{"compound": "potassium osmium oxide (K4OsO4)", "space_group": "I4/m, #87", "method": "r2SCAN", "mean Os spin magnetic moment including the spin polarization it induces [μB]": 2}